First-principles data

## TiNb4Tc5 (space group #123)
DFT (r2SCAN) results
imaginary part of the interband dielectric function at 3 eV: 31
imaginary part of the interband dielectric function at 5 eV: 19

## SrLa2Au (space group #99)
DFT (r2SCAN) results
K_0: 26 GPa

## BaAgCu2Cl6 (space group #2)
r2SCAN+rVV10 results
ΔH_f: -1.37 eV/atom

## Sr2AgZn3Sn4 (space group #115)
DFT (r2SCAN) results
average Bader charge of Sr: 1.41 e
average Bader charge of Ag: -0.44 e
average Bader charge of Zn: -0.14 e
average Bader charge of Sn: -0.49 e

## Cs6TeI2Br2 (space group #12)
r2SCAN+rVV10 results
per-atom electron population of the occupied Cs(5p) states: 6.0
band center ε_5p − E_VBM of occupied Cs states: -8.73 eV
per-atom electron population of the occupied Te(5s) states: 1.8
band center ε_5s − E_VBM of occupied Te states: -8.55 eV
per-atom electron population of the occupied Te(5p) states: 5.4
band center ε_5p − E_VBM of occupied Te states: -0.05 eV

## LiSr2La2RuO8 (space group Imm2)
DFT (r2SCAN) results
per-atom electron population of the occupied La(5d) states: 1.2
band center ε_5d − E_VBM of occupied La states: -2.68 eV
per-atom electron population of the occupied La(4f) states: 0.2
band center ε_4f − E_VBM of occupied La states: -1.84 eV
per-atom electron population of the occupied Ru(4d) states: 5.5
band center ε_4d − E_VBM of occupied Ru states: -4.45 eV

## Pu(OH)2Br (space group #11)
r2SCAN+U results
calculated lowest direct bandgap: 1.74 eV
calculated band gap including spin-orbit coupling: 1.49 eV

## LiCaCoF6 (space group #15)
r2SCAN+U results
electron effective mass m_e* along the a direction: 41 m0

## InGeAsS (space group #156)
r2SCAN+rVV10 results
per-atom electron population of the occupied As(4s) states: 1.7
band center ε_4s − E_VBM of occupied As states: -10.57 eV
per-atom electron population of the occupied As(4p) states: 3.3
band center ε_4p − E_VBM of occupied As states: -3.03 eV
per-atom electron population of the occupied S(3p) states: 4.6
band center ε_3p − E_VBM of occupied S states: -3.73 eV

## Sr2Ir2Ge (space group #15)
DFT (r2SCAN) results
interband ε_2 averaged over 800–2500 nm: 20

## Sr2Ti3O8 (space group #12)
DFT (r2SCAN) results
ΔE(VB1–VB2): 0.11 eV

## Y4Zn (space group #12)
DFT (r2SCAN) results
K_0: 45 GPa

## Cs2RbYF6 (space group #225)
DFT (r2SCAN) results
ΔE(VB1–VB2): 0.00 eV

## YCu4Ga6 (space group #187)
DFT (r2SCAN) results
G-modulus: 27.7 GPa
Young's modulus (Y): 76.4 GPa
Poisson's coefficient ν: 0.38
mass per unit volume: 7.43 g/cm³
bulk modulus: 103 GPa
Ranganathan–Ostoja-Starzewski anisotropy index: 1.3

## Nb2Co3Ga2 (space group #160)
DFT (r2SCAN) results
volume per atom: 14.0 A^3/atom

## C6H18N16O6 (space group P-1)
r2SCAN+rVV10 results
electron effective mass m*: 4.90 m0

## TaBe12 (space group I4/mmm)
DFT (r2SCAN) results
plasma frequency ω_p: 4.75 eV
square root of the mean-square Fermi velocity: 6.37 ×10⁵ m/s
product of electrical resistivity ρ and carrier mean free path λ: 16.6 ×10⁻¹⁶ Ω m²
lowest plasma frequency ω_p: 4.28 eV
largest principal plasma frequency: 5.57 eV
resistivity–mean free path product along the best axis: 11.7 ×10⁻¹⁶ Ω m²

## VMo4Ir5 (space group #123)
DFT (r2SCAN) results
remark: metallic, and in good metals electrons carry most of the heat
ratio of bulk modulus to shear modulus: 1.82
speed of sound (longitudinal): 5.95 km/s
v_t: 3.35 km/s
average sound speed v_avg: 3.73 km/s
Debye temp.: 455 K
κ_L,min: 1.2 W m⁻¹ K⁻¹

## CrSi4P4 (space group #1)
DFT (r2SCAN) results
second-order elastic constant C44: 73.3 GPa
second-order elastic constant C55: 96.0 GPa
second-order elastic constant C66: 86.2 GPa
second-order elastic constant C14: -6.8 GPa
second-order elastic constant C15: 7.7 GPa
second-order elastic constant C16: 10.0 GPa

## Zr5AgSb3 (space group #193)
DFT (r2SCAN) results
average QTAIM atomic volume of Zr: 16.6 Å^3
average QTAIM atomic volume of Ag: 21.6 Å^3
average QTAIM atomic volume of Sb: 29.5 Å^3

## BaMgP2O7 (space group #14)
DFT (r2SCAN) results
electron effective mass m*: 0.53 m0

## V2Ir3Pt (space group #65)
DFT (r2SCAN) results
volume per atom: 14.0 A^3/atom

## Ba2Au3Sn6 (space group #189)
DFT (r2SCAN) results
average Bader charge of Ba: 1.28 e
average Bader charge of Au: -1.06 e
average Bader charge of Sn: 0.10 e

## Cr2Mn3Ga (space group #123)
DFT (r2SCAN) results
Cr 3d partial density of states at the Fermi level per eV per Cr atom: 0.93
Mn 3d partial density of states at the Fermi level per eV per Mn atom: 0.33
Ga 4s partial density of states at the Fermi level per eV per Ga atom: 0.11
Ga 4p partial density of states at the Fermi level per eV per Ga atom: 0.21

## Y4Ir3Au (space group #123)
DFT (r2SCAN) results
saturation magnetization: 0.040 T
spin polarization ratio at the Fermi level: -10 %

## La2AgZn (space group #123)
DFT (r2SCAN) results
local magnetic moment on La: 0.07 μ_B

## La2MgPt4Sn3 (space group P-4m2)
DFT (r2SCAN) results
ΔH_f: -0.98 eV/atom

## Na2In2Se3S (space group #5)
r2SCAN+rVV10 results
energy above the hull (EAH): 49 meV per atom
E_coh: 3.33 eV/atom
mass per unit volume: 3.98 g/cm³

## Sc4FeIn (space group #15)
DFT (r2SCAN) results
per-atom electron population of the occupied In(5p) states: 3.0
E_F-referenced center of mass of the occupied In 5p partial DOS: -1.82 eV

## Sr2Ca3Ag4 (space group #14)
DFT (r2SCAN) results
average Bader charge of Sr: 1.30 e
average Bader charge of Ca: 1.30 e
average Bader charge of Ag: -1.62 e

## BaRh2Ge2 (space group Fddd)
DFT (r2SCAN) results
EFG V_zz (Ge): 12.7 ×10²¹ V/m²
EFG asymmetry parameter η at the Ge site: 0.47
magnitude of the Ge quadrupole coupling constant: 60.3 MHz
highest Ge NQR frequency: 9.87 MHz

## La2CuSbS5 (space group #46)
DFT (r2SCAN) results
EFG V_zz (Cu): -4.60 ×10²¹ V/m²
EFG asymmetry parameter η at the Cu site: 0.07
magnitude of the Cu quadrupole coupling constant: 24.5 MHz
highest Cu NQR frequency: 12.3 MHz
EFG V_zz (Sb): -23.2 ×10²¹ V/m²
EFG asymmetry parameter η at the Sb site: 0.20